First-principles data

With HSE06, we obtain for an Al–Si defect pair (AlSi–SiN) in β-silicon nitride (energetically preferred configuration in each charge state) (remark: the pair may not be bound; not checked against measurements) a ΔE_form at ε_vol = -1.5% (hydrostatic), q = -2, E_F at VBM of 348 meV, a ΔE_form at ε_vol = +1.5% (hydrostatic), q = -2, E_F at VBM of -361 meV, a change in defect formation energy at -2% biaxial strain in the (001) plane for charge state -2, with the Fermi level at the VBM of 404 meV, a change in defect formation energy at +2% biaxial strain in the (001) plane for charge state -2, with the Fermi level at the VBM of -544 meV, a formation energy at -1% strain under [100] uniaxial stress relative to the unstrained crystal, charge state -2, energetically most favourable orientation, Fermi level at the valence band maximum of -37 meV and a formation energy at +1% strain under [100] uniaxial stress relative to the unstrained crystal, charge state -2, energetically most favourable orientation, Fermi level at the valence band maximum of -178 meV.